Calculated properties

amorphous SiO2 with 4.1 OH per nm², reaction (O)2Si(SiCl3)Cl* + H2O → (O)2Si(SiCl3)(OH)* + HCl (co-reactant's ligand exchange; following O-H* + Si2Cl6 → O-Si(SiCl3)Cl2* + HCl and then O-H* + O-Si(SiCl3)Cl2* → (O)2Si(SiCl3)Cl* + HCl; the grafted Si is bonded to two O of the surface; SiCl3 = trichlorosilyl), 1.45 nm² cell | transition-state theory on HSE06-D3(BJ)//r2SCAN+rVV10 (remark: r2SCAN+rVV10 missed its lab check on barriers; a higher saddle may lie on the way; one patch of a glass that a learned potential made) | log10 of the rate constant (s⁻¹) for reaction from the adsorbed state at 300 °C: 4.4 | log10 of the rate constant (s⁻¹) for reaction from the adsorbed state at 400 °C: 5.3